First-principles data

| Compound | Symmetry | System | Functional | Energy of formation ΔE_f at the BEEF-vdW level [eV per atom] | BEEF-vdW ensemble spread in E_form [eV per atom] | Ensemble error estimate for the energy with respect to the mixture of competing phases [meV atom⁻¹] | Fraction of ensemble samples in which its formation from the competing phases is energetically favourable [%] |
|---|---|---|---|---|---|---|---|
| monoclinic Nb8 Si1 | #12 | compare: mixture | BEEF-vdW | -0.194 | 0.049 | 6 | 6 |
| rhombohedral Al1 Ba1 Ni1 Si2 | #166 | compare: mixture | BEEF-vdW | -0.471 | 0.068 | 34 | 42 |